First-principles data

Crystal; Space group; System; Theory; Remark; Typical Ar–Ar nearest-neighbor distance [Å]; Typical nearest-neighbor distance from Ar to Sc [Å]; Typical nearest-neighbor distance from Ar to Al [Å]; Typical Sc–Sc nearest-neighbor distance [Å]; Typical nearest-neighbor distance from Sc to Al [Å]; Typical Al–Al nearest-neighbor distance [Å]
cubic Al3Sc; #221; argon atoms randomly occupying scandium lattice sites, c = 5.8/100 per lattice site, or 23% relative to Sc sites only; PBEsol; many defects may have changed form on relaxing; 3.81; 4.09; 2.85; 4.05; 2.86; 2.84